DFT results

| crystal | symmetry | functional | result |
|---|---|---|---|
| MoFeNiPt | I4̄m2 | r²SCAN | CIE L* 81; a* 3; CIELAB b* -2; C* 3 |
| Mg2Cu6P5 | I4/mmm | r²SCAN | volume per atom 14.3 Å³ per atom |
| alpha-bismuth octaborate | - | r²SCAN | mean Bi Bader volume 20.6 Å^3; mean B Bader volume 1.5 Å^3; mean O Bader volume 15.8 Å^3 |
| YNi₂Sb₂ | P4/nmm | r²SCAN | electric field gradient V_zz at Y 0.98 ×10²¹ V/m²; EFG asymmetry parameter η at the Y site 0.00 |
| La₂Au₄GeBi | P3̄m1 | r²SCAN | optical reflectivity R at 450 nm 51 %; optical reflectivity R at 550 nm 47 %; optical reflectivity R at 633 nm 56 %; optical reflectivity R at 650 nm 57 % |
| C₃H₆N₂O | I4₁/a | r2SCAN+rVV10 | average QTAIM charge of C 0.90 e; average QTAIM charge of H 0.19 e; average QTAIM charge of O -1.29 e; average QTAIM charge of N -1.26 e |
| Rh₄IrPt₃ | C2/m | r²SCAN | mean Rh Bader volume 13.3 Å^3; mean Ir Bader volume 15.0 Å^3; mean Pt Bader volume 15.5 Å^3 |
| Sc8PSe3S4 | R-3m | r²SCAN | average QTAIM charge of Sc 1.62 e; average QTAIM charge of P -1.99 e; average QTAIM charge of Se -1.45 e; average QTAIM charge of S -1.66 e |